r2SCAN+rVV10 predicts that Al2 Nb3 (P4/mbm, tetragonal) has a bulk modulus of 168 GPa.
r2SCAN meta-GGA predicts that La4Pd5Cu2 (P2/m) has a bulk modulus of 83 GPa.
r2SCAN meta-GGA gives Cr2 O7 Rb2 (C2/c, monoclinic) a bulk modulus of 20 GPa.
DFT-LDA gives Ge2 K2 O7 Zr1 (C2/c, monoclinic) a bulk modulus of 71 GPa.